Computed values

| crystal | system | method | remark | result |
|---|---|---|---|---|
| the aqueous equilibrium [Ce(H2O)8]³⁺ + C7H5O2⁻ ⇌ [Ce(C7H5O2)(H2O)7]²⁺ + H2O | ligand, in any protonation state: benzoate | r2SCAN-D4/SMD//B3LYP-D4 with no outer waters | the same calculation in ωB97M-V/SMD missed its lab check; the method's mean absolute error on like measurements is 10.1 log units; Ce's f orbital was held fixed, which can move it by several kJ/mol | log10 of the association constant at 25 °C 7.7 |
| [Mo(H2O)6]³⁺(aq) + C5H7O2⁻(aq) ⇌ [Mo(C5H7O2)(H2O)4]²⁺(aq) + 2 H2O | ligand, in any protonation state: acetylacetonate | ωB97M-V/SMD//B3LYP-D4 with 12 explicit outer waters | this method missed its lab check; the method's mean absolute error on like measurements is 2.5 log units | log10 of the association constant at 25 °C 15.1; ΔG° of reaction at 25 °C -86.4 kJ mol⁻¹ |
| the aqueous equilibrium [Mn(H2O)6]³⁺ + C2H3O2⁻ ⇌ [Mn(C2H3O2)(H2O)5]²⁺ + H2O | ligand, in any protonation state: acetate | LC-ωPBE-D3(BJ)/SMD//B3LYP-D4 with no outer waters | the same calculation in ωB97M-V/SMD missed its lab check; the method's mean absolute error on like measurements is 10.4 log units | log10 of the association constant at 25 °C 19.1 |
| conversion of aqueous [Au(NO3)(H2O)3]²⁺ to [Au(NO3)2(H2O)2]⁺ by uptake of NO3⁻ and loss of H2O | ligand, in any protonation state: nitrate | ωB97M-V/C-PCM//B3LYP-D4 with no outer waters | the same calculation in ωB97M-V/SMD missed its lab check | log10 of the association constant at 25 °C 17.6 |
| aqueous complex formation ([Bi(CH3N5)(OH)(H2O)5]^2+ + CH2N5^- = [Bi(CH3N5)2(OH)2(H2O)]^+ + 3 H2O) | ligand, in any protonation state: 5-aminotetrazolate | PBE0-D3(BJ)/SMD//B3LYP-D4 with no outer waters | the same calculation in ωB97M-V/SMD missed its lab check; the method's mean absolute error on like measurements is 10.0 log units | log10 of the association constant at 25 °C 10.5 |
| substitution of NH2OH for H2O in aqueous [Fe(NH2OH)(H2O)5]²⁺ to form [Fe(NH2OH)2(H2O)4]²⁺ | ligand, in any protonation state: hydroxylamine | r2SCAN-D4/SMD//B3LYP-D4 with no outer waters | the same calculation in ωB97M-V/SMD missed its lab check; the method's mean absolute error on like measurements is 10.1 log units | log10 of the association constant at 25 °C 3.4 |
| aqueous equilibrium [Ag(C2H4NO2)(H2O)2] + C2H4NO2⁻ ⇌ [Ag(C2H4NO2)2]⁻ + 2 H2O | ligand, in any protonation state: glycinate | ωB97M-V/SMD//B3LYP-D4 with 12 explicit outer waters | this method missed its lab check; the method's mean absolute error on like measurements is 2.5 log units | log10 of the association constant at 25 °C 6.5; ΔG° of reaction at 25 °C -37.3 kJ mol⁻¹ |
| formation of [Ir(C2H8N2)(H2O)4]³⁺ from [Ir(H2O)6]³⁺ and C2H8N2 in aqueous solution with release of 2 H2O | ligand, in any protonation state: ethylenediamine | r2SCAN-D4/SMD//B3LYP-D4 with 12 explicit outer waters | the same calculation in ωB97M-V/SMD missed its lab check; the method's mean absolute error on like measurements is 2.9 log units; a structure keeps a stray imaginary mode | log10 of the association constant at 25 °C 26.8 |
| [Pb(H3SiO4)(H2O)3]⁺(aq) + H3SiO4⁻(aq) ⇌ [Pb(H3SiO4)2(H2O)2](aq) + H2O | ligand, in any protonation state: silicate | r2SCAN-D4/SMD//B3LYP-D4 with no outer waters | the same calculation in ωB97M-V/SMD missed its lab check; the method's mean absolute error on like measurements is 10.1 log units | log10 of the association constant at 25 °C 9.7 |
| aqueous equilibrium [Sc(H2O)7]³⁺ + Br⁻ ⇌ [ScBr(H2O)5]²⁺ + 2 H2O | - | ωB97M-V/SMD//B3LYP-D4 with 12 explicit outer waters plus a DLPNO-CCSD(T) correction found without them | the same calculation in ωB97M-V/SMD missed its lab check; the method's mean absolute error on like measurements is 2.3 log units; a species may have a lower form | log10 of the association constant at 25 °C 2.3 |
| complexation equilibrium [Mn(C6H4O2)(H2O)4](aq) + C6H4O2²⁻(aq) ⇌ [Mn(C6H4O2)2(H2O)]²⁻(aq) + 3 H2O | ligand, in any protonation state: catecholate | ωB97M-V/SMD//B3LYP-D4 with 12 explicit outer waters | this method missed its lab check; the method's mean absolute error on like measurements is 2.5 log units | log10 of the association constant at 25 °C 7.5; ΔG° of reaction at 25 °C -43.0 kJ mol⁻¹ |
| conversion of [HfF4(H2O)4] to [HfF5(H2O)2]⁻ in water by uptake of one F⁻ ion and loss of 2 H2O | - | ωB97M-V/C-PCM//B3LYP-D4 with no outer waters | the same calculation in ωB97M-V/SMD missed its lab check | log10 of the association constant at 25 °C 20.5 |